Calculated properties

| Crystal | Space group | Case | Functional | Remark | Result |
|---|---|---|---|---|---|
| Ta2Nb2AsP3 | Cm | - | GGA-PBEsol | - | density of states within about 0.4 eV of the Fermi energy 0.214 states/eV per atom |
| monoclinic BaBiO3 | C2/m | - | GGA-PBE | - | density of states within about 0.4 eV of the Fermi energy 0.077 states/eV per atom |
| Ag1 Li2 Sn1 | Fm-3m | neutral vacancy on the Sn sublattice (V_{Sn}), periodic cell with 32 atoms | GGA-PBE | - | density of states within about 0.4 eV of the Fermi energy 0.338 states/eV per atom |
| ZrPtSi2 | Pmc21 | neutral Pt vacancy, 32-atom cell | GGA-PBEsol | - | density of states within about 0.4 eV of the Fermi energy 0.469 states/eV per atom |
| Al4 Cu1 Ru1 | P4/mmm | - | LAK | - | density of states within about 0.4 eV of the Fermi energy 0.333 states/eV per atom |
| Ge2 Mo1 | Pnma | - | GGA-PBEsol | - | density of states within about 0.4 eV of the Fermi energy 0.145 states/eV per atom |
| Co3 Rh1 | P-6m2 | - | RPBE | - | density of states within about 0.4 eV of the Fermi energy 1.081 states/eV per atom; spin polarization near E_F -38.01 %; largest local spin magnetic moment μ_spin 1.855 μB |
| Ge1 Ni2 Si1 | Pmc21 | - | GGA-PBEsol | - | density of states within about 0.4 eV of the Fermi energy 0.289 states/eV per atom |
| Ge1 Ir1 Pd1 | P4/nmm | Al substitutional on Ge (Al_{Ge}), 1 out of 8 | optB88-vdW | - | density of states within about 0.4 eV of the Fermi energy 0.677 states/eV per atom |
| C1 Mo2 N2 Nb1 | P3m1 | - | rVV10 | - | density of states within about 0.4 eV of the Fermi energy 0.309 states/eV per atom |
| Mo1 Re3 S4 Te4 | R3m | Br substitutional on S (Br_{S}) (next to 3 Re), 1 out of 8 | GGA-PBE | - | density of states within about 0.4 eV of the Fermi energy 0.218 states/eV per atom |
| L12 PtNi3 | Pm-3m | neutral interstitial B atom (B_{i}), periodic cell with 32 atoms | GGA-PBE | - | density of states within about 0.4 eV of the Fermi energy 1.457 states/eV per atom; spin polarization near E_F -47.94 %; net spin magnetisation per cell 16.14 μB; largest local spin magnetic moment μ_spin 0.701 μB |
| orthorhombic CuS | Cmcm | - | GGA-PBE | - | density of states within about 0.4 eV of the Fermi energy 0.332 states/eV per atom |
| Mo1 W7 | P-4m2 | Zr substitutional on W (Zr_{W}) (site 2 of 3), Zr doping level: 7.14% | GGA-PBE | - | density of states within about 0.4 eV of the Fermi energy 0.508 states/eV per atom |
| N3 Nb1 Ta2 | P-62c | vanadium substitutional on Ta (6-fold site), V doping level: 25% | TPSS | - | density of states within about 0.4 eV of the Fermi energy 0.159 states/eV per atom |
| In2TeSe | P4/mmm | neutral Se interstitial, 32-atom cell | GGA-PBEsol | - | density of states within about 0.4 eV of the Fermi energy 0.398 states/eV per atom |
| CoNi2Al3 | P-3m1 | Zn substituting for Al (next to 2 Co and 6 Ni), 1 in 18 | GGA-PBEsol | - | density of states within about 0.4 eV of the Fermi energy 0.588 states/eV per atom; spin polarization near E_F -3.31 %; largest local spin magnetic moment μ_spin 0.151 μB |
| Zr3WMo2N6 | P1 | neutral W-on-Mo antisite (site 2 of 2), 36-atom cell | GGA-PBEsol | - | density of states within about 0.4 eV of the Fermi energy 0.264 states/eV per atom |
| Co7 Si6 Zr4 | Im-3m | Pt substitutional on Co (Pt_{Co}) (6-fold site), 1 out of 14 | DFT-LDA | doubtful | density of states within about 0.4 eV of the Fermi energy 0.439 states/eV per atom |
| Fe1 Ni3 | Cmmm | Cu substitutional on Ni (Cu_{Ni}) (next to 2 Fe and 10 Ni), Cu doping level: 16.7% | GGA-PBE | - | density of states within about 0.4 eV of the Fermi energy 0.976 states/eV per atom; spin polarization near E_F -56.05 %; net spin magnetisation per cell 8.182 μB; largest local spin magnetic moment μ_spin 2.660 μB |
| C1 Ge1 Si2 | R3m | neutral vacancy on the Ge sublattice (V_{Ge}), periodic cell with 28 atoms | GGA-PBEsol | - | density of states within about 0.4 eV of the Fermi energy 0.162 states/eV per atom |
| Co1 Ni1 Pt1 | P3m1 | neutral vacancy on the Ni sublattice (V_{Ni}), periodic cell with 27 atoms | r²SCAN | - | density of states within about 0.4 eV of the Fermi energy 0.949 states/eV per atom; spin polarization near E_F -67.26 %; net spin magnetisation per cell 25.53 μB; largest local spin magnetic moment μ_spin 2.069 μB |
| Pt | - | substitutional Ni impurity (Ni_{Pt}), Ni doping level: 12.5% | DFT-LDA | - | density of states within about 0.4 eV of the Fermi energy 1.695 states/eV per atom; largest local spin magnetic moment μ_spin 0.000 μB |
| A15 Nb3Pb | - | neutral interstitial H atom (H_{i}), periodic cell with 32 atoms | GGA-PBEsol | - | density of states within about 0.4 eV of the Fermi energy 1.066 states/eV per atom |